Calculations on the (110) surface plane of MgCO$_3$ in No. 62 (7.0 Å thick film) with LDA (remark: doubtful: it includes the strain energy of another functional's geometry) yield a surface energy of 1.04 J m⁻². With PBEsol, we obtain for the (001) surface plane of stishovite (SiO$_2$) in No. 136 (5.4 Å thick film) (remark: doubtful: it includes the strain energy of another functional's geometry) a surface energy of 1.76 J m⁻². Experimentally, SiO2 (amorphous) has a mean surface energy of 0.26 J/m² (siloxane (Si-O-Si) surface). With PET-OMat-S (machine-learned potential), we obtain for the (101) surface of ZnZr2 in I4/mmm (12.6 Å film) a surface energy of 1.65 J m⁻². With PET-OMAD-S (machine-learned potential), we obtain for the (11$\bar{2}$0) surface plane of L1₁-ordered PtCu (6.8 Å thick film) a surface energy of 2.15 J m⁻². Calculations on the (010) surface of HfWO4 in Pmmm (17.1 Å film) with MACE-MPA-0 (machine-learned potential) yield a surface energy of 0.95 J m⁻². Calculations on the (001) surface of B19 TiPt in Pmma (9.6 Å film) with r²SCAN (remark: doubtful: it includes the strain energy of another functional's geometry) yield a surface energy of 1.90 J m⁻². With SevenNet-l3i5 (machine-learned potential), we obtain for the (001) surface plane of rutile-type VF$_2$ (8.2 Å thick film) a surface energy of 1.03 J m⁻². With PBE, we obtain for the (11$\bar{2}$0) surface plane of Ca$_2$SbCl in No. 156 (6.9 Å thick film) (remark: doubtful: it includes the strain energy of another functional's geometry) a surface energy of 0.52 J m⁻². With PW91, we obtain for the (11$\bar{2}$0) surface plane of SrSi$_2$ in No. 166 (7.8 Å thick film) (remark: doubtful: it includes the strain energy of another functional's geometry) a surface energy of 0.89 J m⁻². With r²SCAN, we obtain for the (110) surface of zinc-blende FeN in F-43m (9.0 Å film) (remark: doubtful: it includes the strain energy of another functional's geometry) a surface energy of 1.81 J m⁻². Calculations on the (110) surface plane of TiNi$_2$AuZn$_2$ in No. 99 (4.2 Å thick film) with r2SCAN+rVV10 (remark: doubtful: it includes the strain energy of another functional's geometry) yield a surface energy of 1.74 J m⁻². With PBE, we obtain for the (111) surface plane of body-centered cubic K (16.8 Å thick film) a surface energy of 0.13 J m⁻². As measured, K (bcc, Im-3m) has a mean surface energy of 0.149 J/m².